Simulation summary

- Mg3Hg2O5 (space group R-3m): DFT-r2SCAN me* 0.21 m₀
- NaBiSeTe (space group R3m, no. 160): mBEEF me* 0.18 m₀
- ordered Mg₀.₂₅Zn₀.₅Cd₀.₂₅S₀.₅Se₀.₅ (space group Pm, no. 6): SCAN+rVV10 me* 0.17 m₀
- SrPbHf₂S₂O₄ (space group Cm, no. 8): DFT-PBEsol me* 0.61 m₀
- LiHfRhGe (space group F-43m): DFT-PBEsol me* 0.56 m₀
- ordered KBaAs₀.₅P₀.₅ (space group P4̄m2, no. 115): DFT-r2SCAN me* 0.29 m₀
- Bi2SSeTe (space group P21/m): vdW-DF2 me* 0.14 m₀
- NaScBi₂O₆ (space group R3, no. 146): N12 me* 0.54 m₀